First-principles data

ωB97X-D3(BJ) run on transition state of the gas-phase protolysis Ti(CH3CH(CH3)O)4 + HI → Ti(CH3CH(CH3)O)3I + CH3CH(CH3)OH, along the singlet reaction coordinate finished: imaginary-mode wavenumber (magnitude) = 77 cm⁻¹, Hirshfeld group charge Q of the atoms originating from the first reactant = 0.11 e
ωB97X-D3(BJ) run on TS of the protolysis SiH(CH3)3(g) + HBr(g) → SiBr(CH3)3(g) + H2(g), along the singlet reaction coordinate finished: imaginary-mode wavenumber (magnitude) = 525 cm⁻¹, additional inter-reactant Si–H bond distance = 1.86 Å, order of the additional silicon-hydrogen bond between the two reacting species from Mayer analysis = 0.21, Hirshfeld group charge Q of the atoms originating from the first reactant = 0.32 e
ωB97X-D3(BJ) run on transition state of the gas-phase oxidative addition Cu(acac) + CH3OH → CuH(CH3O)(acac), singlet path; acac: acetylacetonate finished: imaginary-mode wavenumber (magnitude) = 52 cm⁻¹, Hirshfeld group charge Q of the atoms originating from the first reactant = 0.28 e
ωB97X-D3(BJ) run on transition state of the gas-phase abstraction Ru(C6H6)(chd) + Br → Ru(cyclo[CH2CHCHCHCHCH])(C6H6) + HBr, doublet path; chd: 1,3-cyclohexadiene finished: imaginary-mode wavenumber (magnitude) = 109 cm⁻¹, Hirshfeld group charge Q of the atoms originating from the first reactant = 0.25 e, Nα − Nβ on the first reactant fragment = 0.79
ωB97X-D3(BJ) run on TS of the protolysis SiH2I2(g) + CH3CH2OH(g) → SiHI2OCH2CH3(g) + H2(g), along the singlet reaction coordinate finished: imaginary-mode wavenumber (magnitude) = 1374 cm⁻¹, additional inter-reactant Si–H bond distance = 1.89 Å, order of the additional silicon-hydrogen bond between the two reacting species from Mayer analysis = 0.18, Hirshfeld group charge Q of the atoms originating from the first reactant = -0.16 e
ωB97X-D3(BJ) run on transition state of the gas-phase ligand metathesis of RhH(CO)4 with Ga(CH3)3 yielding Rh(CH3)(CO)4 and GaH(CH3)2, along the singlet reaction coordinate finished: imaginary-mode wavenumber (magnitude) = 164 cm⁻¹, Hirshfeld group charge Q of the atoms originating from the first reactant = 0.42 e
ωB97X-D3(BJ) run on transition state of the gas-phase addition MoO2(acac)2 + CH3OH → MoO(CH3O)(acac)2(OH), singlet path; acac: acetylacetonate finished: imaginary-mode wavenumber (magnitude) = 1320 cm⁻¹, Hirshfeld group charge Q of the atoms originating from the first reactant = 0.04 e
ωB97X-D3(BJ) run on the transition state of the gas-phase ligand exchange VOCl3 + SiH2Cl2 → VH(O)Cl2 + SiHCl3, singlet path finished: imaginary-mode wavenumber (magnitude) = 104 cm⁻¹, additional inter-reactant V–Si bond distance = 2.88 Å, order of the additional vanadium-silicon bond between the two reacting species from Mayer analysis = 0.27, Hirshfeld group charge Q of the atoms originating from the first reactant = -0.04 e
ωB97X-D3(BJ) run on transition state of the gas-phase protolysis Pt(CH3)2(cod) + PH3 → Pt(CH3)(PH2)(cod) + CH4, singlet path, step 2 of 2; cod: 1,5-cyclooctadiene finished: imaginary-mode wavenumber (magnitude) = 884 cm⁻¹, additional inter-reactant Pt–H bond distance = 1.60 Å, order of the additional platinum-hydrogen bond between the two reacting species from Mayer analysis = 0.58, Hirshfeld group charge Q of the atoms originating from the first reactant = 0.23 e
ωB97X-D3(BJ) run on the transition state of the gas-phase protolysis Mo(CH2CHCH2)Cp(CO)2 + (CH3)2NNH2 → Mo(CH3N(CH3)NH)Cp(CO)2 + CH3CHCH2, singlet path finished: imaginary-mode wavenumber (magnitude) = 1298 cm⁻¹, Hirshfeld group charge Q of the atoms originating from the first reactant = 0.02 e
ωB97X-D3(BJ) run on the transition state of the gas-phase protolysis Hf(OH)3Cl + H2O → Hf(OH)4 + HCl, singlet path finished: imaginary-mode wavenumber (magnitude) = 192 cm⁻¹, Hirshfeld group charge Q of the atoms originating from the first reactant = 0.03 e
ωB97X-D3(BJ) run on transition state of the gas-phase ligand exchange Ir(CH2CHCHCH2)Cp + AlCl3 → Ir(CH2CHCHCH2)Cl + AlCpCl2, singlet PES, step 1/2 finished: imaginary-mode wavenumber (magnitude) = 99 cm⁻¹, Hirshfeld group charge Q of the atoms originating from the first reactant = 0.33 e